| compound | system | functional | remark | Ga 1s binding energy shift in the initial-state approximation, relative to the Ga mean in the pristine film [eV] | defect-induced initial-state shift in the Ga 1s binding energy of the same atom [eV] |
|---|---|---|---|---|---|
| amorphous form of InGaZnO₄ | Ga atom (bonded to 5 O; 2.54 Å from the defect) at an O vacancy holding two H (charge +2; as one H on metal and a hydroxyl; the missing O was bonded to 3 In and 1 Zn; nearest metals In at 2.0 Å, In at 2.3 Å, In at 2.4 Å, Zn at 2.4 Å and Zn at 3.0 Å) | DFT-r2SCAN | not checked against measurements; a learned potential made the glass; without the cell's charged background, about 0.2 eV higher per unit of positive charge; with the core hole its sign may differ | 0.27 | 0.36 |